When Al (Fm-3m) is measured, the shear modulus is 26 GPa (typical value), the Young's modulus is 69 GPa (bulk), the C11 is 106.8 GPa (fcc, 298 K) and the C12 is 62 GPa (fcc, single crystal, 298 K). Within WC, Al in Fm-3m is found to have a density of states at the Fermi energy of 0.416 states/eV per atom, a mean Fermi speed of 14.38 10⁵ m/s, a shear modulus (VRH average) of 31.02 GPa, an isotropic Young's modulus in the Voigt–Reuss–Hill (VRH) scheme of 82.66 GPa, an elastic tensor component C11 of 116.9 GPa and an elastic tensor component C12 of 64.96 GPa.